{"compound": "SrCaO₂", "space_group": "P4/mmm", "method": "rSCAN", "remark": "doubtful: it includes the strain energy of another functional's geometry", "formation energy referenced to the Fm3̄m phases of SrO and CaO [meV per atom]": 56.40}
{"compound": "SrCa₃O₄", "space_group": "Pm3̄m", "method": "TPSS", "formation energy referenced to the Fm3̄m phases of SrO and CaO [meV per atom]": 43.33}
{"compound": "Sr₃CaO₄", "space_group": "Pm3̄m", "method": "PET-OMat-S (machine-learned potential)", "formation energy referenced to the Fm3̄m phases of SrO and CaO [meV per atom]": 33.30}